Simulation summary

MoSnS4 [Pmmn] was studied in r2SCAN+rVV10, where its computed bandgap energy equals 0.00 eV. Se substituting for Te (next to 3 Sc) in Sc2GeSb2Te7 [P-3m1] (1 in 21) was studied in r2SCAN+rVV10, where its length of lattice vector a equals 4.192 angstrom, its cell length c equals 24.12 angstrom, its average bond length at the dopant site (3 nearest neighbors) equals 2.632 angstrom and its atomic volume change ΔΩ/Ω0 equals -0.690 %. Within LDA, a neutral Te interstitial in RbTe [Pbam] (32-atom cell, Te-rich) (remark: doubtful: it includes the strain energy of another functional's geometry) is found to have an energy of formation of 0.52 eV. Within r²SCAN, a (001)-oriented surface of MgLa2 [Cmcm, orthorhombic] (14.3 Å film) (remark: doubtful: the cells may differ in a second way, such as a distortion that only some of them made, so their differences needn't come from the stated change) is found to have an electronic density of states near the Fermi level (within about 0.2 eV) of 1.141 states/eV per atom. Sr2Zn3Al4Si [P-4m2] was studied in r²SCAN, where its electronic density of states near the Fermi level (within about 0.4 eV) equals 0.301 states/eV per atom. Within r²SCAN, neutral Sb on the As site (next to 2 Al and 2 Ga) in Ga5AlAs2Sb4 [Cm, monoclinic] (36-atom cell) is found to have an average outward displacement of the defect's nearest neighbors of 0.136 angstrom and a maximum atomic displacement in the host lattice of 0.148 angstrom. Neutral Rh on the Mg site (next to 3 Cu) in Ba4Mg2RhCu [P-6m2, hexagonal] (32-atom cell) was studied in r²SCAN, where its average outward displacement of the defect's nearest neighbors equals -0.150 angstrom and its maximum atomic displacement in the host lattice equals 0.212 angstrom. A (110)-oriented surface of Sc4ZrRh5 [P4/mmm, tetragonal] (9.0 Å film) was studied in PBEsol, where its surface energy γ equals 1.76 J/m^2.